Simulation summary

* trigonal diniobium nitride (Nb2N) in P-31m, bound Cl–vacancy pair, with the vacancy on the N site,, energetically preferred N site, 6 Nb in the coordination shell of Cl: PBEsol on rescaled r2SCAN geometries (remark: not checked against measurements; the lowest interstitial has a host atom off its site, which may take a high barrier to reach; in the undisturbed crystal it would dissolve less, bind to vacancies more strongly and perhaps move faster) vacancy trapping energy of interstitial chlorine neglecting zero-point energy (positive when trapping is favorable) 2.21 eV, vacancy trap binding energy for the chlorine interstitial (attraction positive, r2SCAN ZPVE included) 2.21 eV
* hexagonal niobium nitride (NbN) in P-6m2, bound Cl–vacancy pair, with the vacancy on the Nb site,, chlorine with 6 N and 8 Nb in its coordination shell: PBEsol on rescaled r2SCAN geometries (remark: not checked against measurements; the small cell strains the interstitial, raising its energy) vacancy trapping energy of interstitial chlorine neglecting zero-point energy (positive when trapping is favorable) 5.06 eV, vacancy trap binding energy for the chlorine interstitial (attraction positive, r2SCAN ZPVE included) 5.09 eV